First-principles data

Calculations on the gas-phase reaction Ti(OtBu)4 + H2O → Ti(OH)(OtBu)3 + tBuOH with ωB97M(2)//PBE0-D3(BJ) (remark: not checked against measurements) yield a reaction enthalpy at 298 K of 21.9 kJ/mol. With optB88-vdW//rev-vdW-DF2, we obtain for the reaction Al(C2H5)F* → Al(C2H5)* + F* on Al-terminated γ-TiAl(110) (remark: this method puts whole depositions too far uphill) an energy of reaction with all species adsorbed separately of 0.33 eV.